- Sc<sub>39</sub>N<sub>34</sub> (P-3m1, no. 164): r2SCAN meta-GGA formation energy per atom -2.0 eV per atom
- Sc<sub>3</sub>Se (Pnma, no. 62): r2SCAN meta-GGA formation energy per atom -0.9 eV per atom